We ran r²SCAN-D4/SMD//B3LYP-D4 with no outer waters on the complexation of aqueous [Sn(OH)4(H2O)2] by HF to form [SnF(OH)3(H2O)2] with loss of H2O (remark: not checked against measurements, and ωB97M-V/SMD's mean absolute error on binding constants is 8.1 log units) and found that its log10 of the equilibrium constant at 25 °C is 8.8.

When additional O adatom on Rh(111) already carrying 6.0 O atoms/nm² (1.01 nm² cell) is calculated with r²SCAN+rVV10//rev-vdW-DF2 (remark: the same calculation in rev-vdW-DF2 missed its lab check on clean surfaces; the slab's lower magnetic state isn't used), the formation energy (against H2O(g) and H2(g)) is 0.70 eV and the change in adsorption energy from the clean surface (positive if weaker) is 0.54 eV.

When the (001) surface plane of hafnium monosilicide (space group Pnma, No. 62) (outer planes as cut: Hf/Si/Si/Hf at depths of 0.0/0.1/1.2/1.3 Å, axes: 6.9 × 3.8 × 5.2 Å) is calculated with rev-vdW-DF2 (remark: not checked against measurements), the work function is 4.06 eV.

When the gas-phase dissociative electron attachment e⁻ + NiBr2 → NiBr + Br⁻ is calculated with r²SCAN-D4//ωB97X-D3(BJ) (remark: not checked against measurements), the thermochemical threshold energy at 0 K is 0.39 eV.

When the gas-phase dissociation GaBr3(NCMe) → GaBr3 + MeCN (NCMe: acetonitrile) is calculated with PBE0-D3(BJ)//ωB97X-D3(BJ) (remark: not checked against measurements), the bond dissociation energy at 0 K is 0.83 eV.

When the initial uptake of PH3 with no inhibitor on bare Si0.5Ge0.5(100), with buckled dimers (p(2×2)) versus amorphous SiO2 with 4.1 OH per nm² (precursor at 10 Pa) is calculated with transition-state theory on r²SCAN+rVV10 (no better than guessing on published processes) (remark: this method missed its lab check on sticking probabilities; first steps on ideal surfaces, not a film's selectivity; one patch of a glass that a learned potential made; the limits are for a further step that takes 1 s or no time; the slab has a lower form; this approach missed its lab check on selectivity; uptake on bare SiGe may be too low), the lower limit of log10 of the uptake rate on bare SiGe over that on SiO2 (400 °C) is 13.9, the lower limit of log10 of the uptake rate on bare SiGe over that on SiO2 (500 °C) is 10.4, the lower limit of log10 of the uptake rate on bare SiGe over that on SiO2 (600 °C) is 7.7, the upper limit of log10 of the uptake rate on bare SiGe over that on SiO2 (400 °C) is 21.5, the upper limit of log10 of the uptake rate on bare SiGe over that on SiO2 (500 °C) is 19.8 and the upper limit of log10 of the uptake rate on bare SiGe over that on SiO2 (600 °C) is 17.9.

We ran r²SCAN-D4//ωB97X-D3(BJ) on the gas-phase ion-pair formation e⁻ + CoCl(tmeda) → Co(tmeda)⁺ + Cl⁻ + e⁻ (tmeda: tetramethylethylenediamine) (remark: not checked against measurements) and found that its thermochemical threshold energy at 0 K is 6.14 eV.

We ran ωB97X-D3(BJ) on gaseous BH3(NHMe2)⁺ (doublet, cation of: (dimethylamine)trihydridoboron) and found that its shortest B-H distance (center to ligand) is 1.183 Å, its longest B-H distance (center to ligand) is 1.278 Å, its B-N distance is 1.540 Å, its smallest H-B-H angle is 56 degrees, its largest H-B-H angle is 119 degrees and its smallest H-B-N angle is 114 degrees.

When an isolated system of one neutral manganese atom and one neutral iron atom (lowest electronic state found, spin-unrestricted) is calculated with scalar-relativistic LDA (remark: unlike r2SCAN's), the net number of unpaired spins (1.2 Å apart) is 1, the net number of unpaired spins (1.3 Å apart) is 1, the net number of unpaired spins (1.4 Å apart) is 1, the net number of unpaired spins (1.8 Å apart) is 5 and the net number of unpaired spins (2 Å apart) is 3.

When Mg on Si's site next to a vacancy of O in alpha-quartz SiO2 (space group P3221) (charge +1, spin 1/2, about C1 symmetry, nucleus: Si with 4 O at 1.58 to 1.81 Å, part of the defect, 5.81 Å from the atom with the most spin) is calculated with PBEsol on HSE06 geometries (remark: HSE06, which gave the structure, may spread the hole too far), the net spin on the atom (in its Voronoi cell) is 0.000 electrons.

We ran r²SCAN ΔSCF on r²SCAN+rVV10 geometries on an Al atom (in CH4AlO; bonded to O and C, and to 2 O of the surface) of the adsorbed product of the step O-AlMe2* + H2O → O-AlMe(OH)* + CH4 (earlier: AlMe3 monomer binds at O-H and loses Me as CH4) on hydroxylated α-Al2O3(0001) (15.3 bridging OH/nm²) (coverage 0.73 per nm²) (remark: not checked against measurements; the product may have lower forms) and found that its core-level Al 2p3/2 binding-energy shift (relative to Al bonded to 3 C in gaseous AlMe3) is -2.01 eV, its initial-state part of the Al 2p3/2 shift (relative to Al bonded to 3 C in gaseous AlMe3) is -1.16 eV and its final-state (screening) part of the Al 2p3/2 shift (relative to Al bonded to 3 C in gaseous AlMe3) is -0.85 eV.

When a Ga dangling bond (backed by three N) near the interface of SiO2 on the polar faces of GaN (0.7 Å into the GaN from interface 1, the Ga face, (0001), of GaN against SiO2, total charge 0, reaction: Ga• + NH3 → Ga-NH2 + H) is calculated with r²SCAN + harmonic transition-state theory (remark: one path at one site in one model; the released atom ends up bonded, not free; only H's modes are counted, with one too many at the saddle; no tunnelling; not checked against measurements), the kinetic isotope effect on the forward rate, hydrogen over deuterium (at 125 °C) is 3.6 and the kinetic isotope effect on the forward rate, hydrogen over deuterium (at 400 °C) is 1.9.

When an isolated [110] nanowire with a diameter of 1.97 nm, made of nickel disilicide (space group Fm-3m, No. 225) (89 atoms per repeat, as Ni30Si59, 300 K, current along the wire, by projection on atomic spheres) is calculated with DFT (r2SCAN) (remark: the k-mesh may miscount a channel), the share of the ballistic conductance (on the undercoordinated atoms) is 60.0 %.

We ran rev-vdW-DF2 on Ti(NH2)(HI)I adsorbed on N/Ti-terminated TiN(100) (remark: this method missed its lab check; some starts fell apart, so it may be short-lived) and found that its formation energy (against Ti(s), HI(g), NH3(g) and H2(g)) is -3.44 eV.

We ran transition-state theory on optB88-vdW//r²SCAN+rVV10 on the reaction N-H* + RuCp2 → N-Ru(C5H5)* + CpH (RuCp2 = bis(cyclopentadienyl)ruthenium) at a full inhibitor layer of acetic acid (bound by AcOH + NH2* → C2H3O2* + NH3; 4.3 per nm²), less one molecule per cell, on amorphous Si3N4 with surface densities of 4.3 NH2 and 4.3 NH per nm² (1.16 nm² cell, gas at 10 Pa) (remark: not checked against measurements; its edge-sharing tetrahedra may be unusually reactive; one patch of a glass that a learned potential made; the slab has a lower form; with estimated vibrations) and found that its Arrhenius activation energy of the reaction from the adsorbed state (250 °C) is 3.13 eV, its log10 of the rate constant of the reaction from the adsorbed state in s⁻¹ (250 °C) is -18.4, its log10 of the reverse rate constant in s⁻¹ (250 °C) is 6.7 and its log10 of the reaction probability per collision (250 °C) is -26.4.

When an isolated system of one neutral molybdenum atom and one neutral rhenium atom (lowest electronic state found, relative to the separate atoms) is calculated with scalar-relativistic Hartree-Fock (remark: not checked against measurements; lacks spin-orbit coupling, which matters here), the interaction energy (1.8 Å apart) is 6.222 eV and the interaction energy (2 Å apart) is 3.230 eV.